With DFT-LDA, we obtain for antipolar o-HfO2 (Pbca) containing 6.25% Gd and 3.12% Ti on a cation basis plus compensating V_O on 1.56% of the O sublattice (stress-free, one quasi-random Hf29Gd2TiO63 cell) (remark: not checked against measurements) an energy relative to the polar o-phase (Pca2_1) of -13.4 meV per formula unit. Calculations on Hf0.5Zr0.5O2 + 18.8 at.% Yb (cation basis), orthorhombic Pbca, antipolar, with 4.69% of O sites empty to balance the dopant charge (stress-free, one quasi-random Hf13Zr13Yb6O61 cell) with r²SCAN (remark: not checked against measurements; the polar phase is strongly distorted; a more distorted form of the stress-free antipolar phase is lower) yield an energy relative to the polar o-phase (Pca2_1) of -4.3 meV per formula unit. Calculations on nonpolar orthorhombic Pbcn HfO2 co-doped with 12.5% Nb on the cation sublattice and 6.25% N on the anion sublattice (stress-free, one quasi-random Hf28Nb4O60N4 cell) with GGA-PBEsol (remark: not checked against measurements) yield an energy relative to the polar o-phase (Pca2_1) of 58.7 meV per formula unit. Calculations on m-HfO2 (space group P21/c) with substitutional Al at 3.12% and Gd at 3.12% of cation sites plus charge-compensating vacancies at 1.56% of O sites (stress-free, one quasi-random Hf30AlGdO63 cell) with r2SCAN+rVV10 (remark: not checked against measurements) yield an energy relative to the polar o-phase (Pca2_1) of -43.1 meV per formula unit. Calculations on gallium-doped tetragonal Hf0.5Zr0.5O2 (space group P42/nmc) with Ga on 6.25% of its cation sites and compensating vacancies on 1.56% of its O sites (stress-free, one quasi-random Hf15Zr15Ga2O63 cell) with r2SCAN+rVV10 (remark: this method missed its lab check) yield an energy relative to the polar o-phase (Pca2_1) of 12.8 meV per formula unit. Calculations on ZrO2 with the monoclinic P21/c structure and dual cation substitution by Sc (6.25%) and Ta (6.25%) (stress-free, one quasi-random Zr28Sc2Ta2O64 cell) with HSE06 on r2SCAN+rVV10 geometries (remark: not checked against measurements) yield an energy relative to the polar o-phase (Pca2_1) of -62.8 meV per formula unit. Calculations on Gd/F co-doped Hf0.5Zr0.5O2 (antipolar o-phase, Pbca, 6.25% Gd on cation sites, 3.12% F on anion sites) (stress-free, one quasi-random Hf15Zr15Gd2O62F2 cell) with r²SCAN (remark: not checked against measurements) yield an energy relative to the polar o-phase (Pca2_1) of -10.0 meV per formula unit. With DFT-LDA, we obtain for antipolar orthorhombic (Pbca) ZrO2 with Sn on 3.12% of the cation sites and uncompensated vacancies on 1.56% of the O sites (stress-free, one quasi-random Zr31SnO63 cell) (remark: not checked against measurements) an energy relative to the polar o-phase (Pca2_1) of -8.8 meV per formula unit. Calculations on antipolar orthorhombic (Pbca) HfO2 with V on 12.5% of the cation sites and N on 6.25% of the anion sites (stress-free, one quasi-random Hf28V4O60N4 cell) with GGA-PBEsol (remark: not checked against measurements) yield an energy relative to the polar o-phase (Pca2_1) of 13.6 meV per formula unit. With r²SCAN, we obtain for tetragonal (P42/nmc) ZrO2 with Y on 12.5% of the cation sites and compensating vacancies on 3.12% of the O sites, with the dopants filling adjacent cation planes in turn, normal to the polar phase's a axis (stress-free, Zr28Y4O62 cell) (remark: the same calculation in r2SCAN+rVV10 missed its lab check; the polar phase is strongly distorted) an energy relative to the polar o-phase (Pca2_1) of -34.7 meV per formula unit. Calculations on ZrO2 + 12.5 at.% Sc (cation basis), orthorhombic Pbca, antipolar, with 3.12% of O sites empty to balance the dopant charge (stress-free, one quasi-random Zr28Sc4O62 cell) with r2SCAN+rVV10 (remark: not checked against measurements; the polar phase is strongly distorted) yield an energy relative to the polar o-phase (Pca2_1) of -1.8 meV per formula unit. Calculations on ZrO2 + 3.12 at.% Zn (cation basis), orthorhombic Pbca, antipolar, with 1.56% of O sites empty to balance the dopant charge (stress-free, one quasi-random Zr31ZnO63 cell) with r2SCAN+rVV10 (remark: not checked against measurements) yield an energy relative to the polar o-phase (Pca2_1) of -9.3 meV per formula unit. With GGA-PBEsol, we obtain for non-polar orthorhombic (Pbcn) HfO2 with Ga on 12.5% of the cation sites and Nb on 12.5% of the cation sites (stress-free, one quasi-random Hf24Ga4Nb4O64 cell) (remark: not checked against measurements) an energy relative to the polar o-phase (Pca2_1) of 7.7 meV per formula unit. With HSE06 on r2SCAN+rVV10 geometries, we obtain for tetragonal (P42/nmc) HfO2 with Al on 12.5% of the cation sites and compensating vacancies on 3.12% of the O sites, with the dopants clustered on neighbouring sites (stress-free, Hf28Al4O62 cell) (remark: the same calculation in r2SCAN+rVV10 missed its lab check; the tetragonal cell is distorted, and is tetragonal only on average) an energy relative to the polar o-phase (Pca2_1) of -6.1 meV per formula unit. With GGA-PBEsol, we obtain for Te-doped orthorhombic Pbcn Hf0.5Zr0.5O2 with 3.12% of cation sites doped (stress-free, one quasi-random Zr16Hf15TeO64 cell) (remark: not checked against measurements) an energy relative to the polar o-phase (Pca2_1) of 86.5 meV per formula unit. With r2SCAN+rVV10, we obtain for ZrO2 with the monoclinic P21/c structure and dual cation substitution by Ga (6.25%) and Ta (6.25%) (stress-free, one quasi-random Zr28Ga2Ta2O64 cell) (remark: not checked against measurements) an energy relative to the polar o-phase (Pca2_1) of -31.1 meV per formula unit.